DFT results

In experiments on undoped Mg2SiO4 (forsterite, Pnma), the band gap is 8.7 eV (300 K, normal-incidence specular reflectance). Within v2-sregTM, the point defect Fe_Mg (site 2 of 3) in wadsleyite (Mg₂SiO₄) [#74] (1-in-16 replacement) is found to have a calculated widest gap near the Fermi level of 1.227 eV and a calculated gap between filled and empty levels of 1.227 eV.
Within DFT (r2SCAN), Sr substituting for Ba in Ba2Pd4CuSn3 [P-4m2] (1 in 8) is found to have a lattice constant a of 4.644 Å, a lattice constant c of 10.82 Å, a mean distance from the doped site to its 18 nearest neighbours of 3.592 Å and a change in volume per atom of -0.709 %.
In substituting for Si in Zn2SiO4 [I-42d] (1 in 4) was studied in DFT (PBEsol), where its net spin moment of the cell equals 0.999 μB and its largest spin moment on one atom equals 0.116 μB.
A (112̄0)-oriented film of SrPdSb (~9 Å thick, indexed on the ordered crystal's axes, outermost Sb replaced by Bi) was studied in BLYP (remark: doubtful), where its density of states within about 0.2 eV of the Fermi level equals 0.677 states/eV per atom.
Within hybrid DFT (HSE06), the (101) surface plane of Ba₅CaMg₄ [#123] (thickness t = 4.2 Å) is found to have a density of states within about 0.2 eV of the Fermi level of 1.574 states/eV per atom.
Within r²SCAN+SOC, HfPt₆Ga [#123] is found to have a density of states within about 0.4 eV of the Fermi level of 0.459 states/eV per atom.
Within DFT (r2SCAN), a neutral Xe interstitial in Sr2IrCu3Ga4 [P-4m2] (30-atom cell, from the pure elements) is found to have a formation energy of 5.7 eV.
The point defect Au_Mg in CaMgAg₅ [#119] (1-in-4 replacement) was studied in r²SCAN-L, where its density of states within about 0.4 eV of the Fermi level equals 0.354 states/eV per atom.
Within vdW-DF-cx, Nb₂CuZn₃ [#194] (remark: doubtful: it includes the strain energy of another functional's geometry) is found to have a formation energy of -0.1 eV/atom.
Cr₃Al [#223] was studied in SCAN, where its density of states within about 0.4 eV of the Fermi level equals 0.637 states/eV per atom.
Within DFT (r2SCAN), the point defect Y_Sr (site 1 of 2) in Ba₇Sr₄Ca [#164] (1-in-16 replacement) (remark: doubtful: the moment doesn't fit the electron count, so bands are partly filled on this k-mesh) is found to have a net spin moment of the cell of 5.501 μB and a largest spin moment on one atom of 0.797 μB.
Within hybrid DFT (HSE06), the point defect V_O⁰ (site 12 of 12) in PbBi₃Fe₃TiO₁₂ [#1] (supercell size: 40 atoms, reference: pure elements) (remark: not the ground state; doubtful: it includes the strain energy of another functional's geometry) is found to have a formation energy of 4.3 eV.
Within DFT (r2SCAN), the point defect As_Te in stannite-type Cu₂ZnSiTe₄ (1-in-16 replacement) is found to have a lattice constant a of 5.932 Å, a lattice constant c of 11.89 Å, a mean distance from the doped site to its 4 nearest neighbours of 2.374 Å and a change in volume per atom of -1.791 %.
Within HSE03, the (0001) surface of RhCo3 [P63/mmc] (6.1 Å film) (remark: doubtful: the cells may be in different spin or electronic states, so their differences needn't come from the stated change) is found to have a net magnetic moment of 1.8 μB/atom.
rhombohedral B₁₃C₂ was studied in hybrid DFT (HSE06), where its density of states within about 0.4 eV of the Fermi level equals 0.175 states/eV per atom.
The point defect Al_Zn (next to 12 Ni, 1 Zn and 3 Zr) in ZrNi₈Zn₃ [#156] (1-in-9 replacement) was studied in DFT (PBEsol), where its substitution energy equals -0.8 eV.